{"compound": "Co4Y2SiGe", "space_group": "Amm2, #38", "system": "ferromagnetic (110) planes stacked antiferromagnetically", "method": "PBEsol", "D(E) averaged from about 0.4 eV below to about 0.4 eV above EF [states/eV per atom]": 0.740}
{"compound": "Al4Co4NbTaTi2", "space_group": "Cm, #8", "system": "-1.5% (001) biaxial strain", "method": "mBEEF", "D(E) averaged from about 0.4 eV below to about 0.4 eV above EF [states/eV per atom]": 0.561}
{"compound": "Co2Ti2SiGe", "space_group": "Pmc2_1, #26", "system": "Pmc21 chemical order, 67% hetero-pairs", "method": "r2SCAN", "D(E) averaged from about 0.4 eV below to about 0.4 eV above EF [states/eV per atom]": 0.709, "E − E(Pmc21 order, 25% unlike pairs) [meV atom⁻¹]": -0.794}
{"compound": "Au3Pt4Mn2Fe3", "space_group": "P2/m, #10", "method": "HSE06", "D(E) averaged from about 0.4 eV below to about 0.4 eV above EF [states/eV per atom]": 0.243, "spin polarization P close to the Fermi level [%]": -25.94, "highest spin moment of any atom [μB]": 4.291}
{"compound": "TaNb5Mo6", "space_group": "Immm", "method": "r²SCAN-L", "D(E) averaged from about 0.4 eV below to about 0.4 eV above EF [states/eV per atom]": 0.723}
{"compound": "La5BaSe8", "space_group": "I-4, #82", "system": "using the BaLa5S8 cell parameters", "method": "HSE06", "D(E) averaged from about 0.4 eV below to about 0.4 eV above EF [states/eV per atom]": 0.415}
{"compound": "Al5CoRu5Nb", "space_group": "I-4m2, #119", "system": "under 9 GPa", "method": "r²SCAN+rVV10", "D(E) averaged from about 0.4 eV below to about 0.4 eV above EF [states/eV per atom]": 0.498}
{"compound": "HgMn4O5", "space_group": "I4/m, #87", "system": "ferromagnetic", "method": "PBEsol", "D(E) averaged from about 0.4 eV below to about 0.4 eV above EF [states/eV per atom]": 0.350, "spin polarization P close to the Fermi level [%]": 52.76, "highest spin moment of any atom [μB]": 4.294}